DFT results

Within PBEsol, trigonal Ga₃As₂P (P3m1) (lattice fixed to that of In₃As₂P) is found to have a mean distance to the nearest neighbour of 2.580 Å and a mean distance from the Ga site to its 4 nearest neighbours of 2.607 Å.